First-principles data

At the r2SCAN meta-GGA level, V₂ZrCrN₄ (space group Pmmm) shows a net moment of 0.80 μB/atom.

According to optPBE-vdW, Ti₃MoCo₂ (space group Cmmm) has a net moment of 0.07 μB/atom.

At the HSE06 hybrid DFT level, Nb₃Mo₂CrC₅N (space group Cm) (remark: not the ground state; doubtful: the cell isn't fully relaxed) shows a net moment of 0.19 μB/atom.

According to HSE12s, Co₂Pt₂Ni₃ (100) (space group C2/m) (4.0-Å-thick slab) has a net moment of 1.25 μB/atom.